Computed values

Ir(111) with 3.9 O per nm² on its terrace, etch step *IrO2 + *O → IrO3(g) (the Ir is an adatom, and takes O from the terrace), 1.02 nm² cell by rev-vdW-DF2//r2SCAN+rVV10 (remark: not checked against measurements; a higher saddle may lie on the way; the open-shell product is less sure) -> maximum energy climb along the path through desorption, from any state to a later one 3.35 eV